Calculated properties

We ran PBEsol on HSE06 geometries on Ta on Hf's site in HfZrO4 (Pc) (polar orthorhombic phase, Hf and Zr in alternate (001) planes, charge -2, spin 1/2, about C1 symmetry, nucleus: Zr with 7 O at 2.04 to 2.25 Å, 3.4 Å from the atom with the most spin) (remark: this charge is never the stable one) and found that its ∫(ρ↑ − ρ↓) dV over the atom's Voronoi cell is 0.022 electrons.

We ran PBEsol on HSE06 geometries on Ti on Hf's site next to interstitial F in monoclinic HfO2 (P21/c) (charge -2, spin 1/2, about C1 symmetry, nucleus: F with 3 Hf at 2.19 to 2.37 Å and 5 O at 2.28 to 2.52 Å, part of the defect, 3.25 Å from the atom with the most spin) and found that its ∫(ρ↑ − ρ↓) dV over the atom's Voronoi cell is 0.005 electrons.

When a defect pair of a Ga antisite on the As site and an As vacancy in zincblende GaAs (charge 0, spin 1/2, about C1 symmetry, nucleus: Ga with 3 As at 2.43 to 2.51 Å and 1 Ga at 2.48 Å, 2.48 Å from the atom with the most spin) is calculated with r2SCAN on HSE06 geometries, the ∫(ρ↑ − ρ↓) dV over the atom's Voronoi cell is 0.127 electrons.

We ran r2SCAN on HSE06 geometries on a defect pair of a Be atom occupying a Si lattice site and F at an interstitial site in 4H-SiC (4H polytype, charge 0, spin 1/2, on the hexagonal site of Si, about Cs symmetry, nucleus: Si with 4 C at 1.84 to 1.89 Å, 1.84 Å from the atom with the most spin) and found that its ∫(ρ↑ − ρ↓) dV over the atom's Voronoi cell is 0.006 electrons.

We ran HSE06 on interstitial Rh in diamond cubic Si (Fd-3m) (charge +1, spin 1, about Td symmetry, nucleus: Rh with 10 Si at 2.45 to 2.75 Å, part of the defect and with the most spin) and found that its ∫(ρ↑ − ρ↓) dV over the atom's Voronoi cell is 0.852 electrons, its s-projected spin magnetization within the atom's PAW sphere is 0.002 electrons, its atomic p spin population ρ_p (PAW sphere) is -0.003 electrons and its atomic d spin population ρ_d (PAW sphere) is 0.851 electrons.

We ran r2SCAN on HSE06 geometries on a defect pair of a Si atom occupying a Zr lattice site and a Si atom occupying a Zr lattice site in m-ZrO₂ (charge -1, spin 1/2, about C1 symmetry, nucleus: Zr with 7 O at 2.08 to 2.46 Å, with the most spin) (remark: this charge is never the stable one) and found that its ∫(ρ↑ − ρ↓) dV over the atom's Voronoi cell is 0.307 electrons.

When Al on Si's site next to Al on Si's site in HfSiO4 (I41/amd) (charge -1, spin 1/2, about Cs symmetry, nucleus: Si with 4 O at 1.62 to 1.63 Å, 3.95 Å from the atom with the most spin) is calculated with PBEsol on HSE06 geometries (remark: this charge is never the stable one), the ∫(ρ↑ − ρ↓) dV over the atom's Voronoi cell is 0.000 electrons.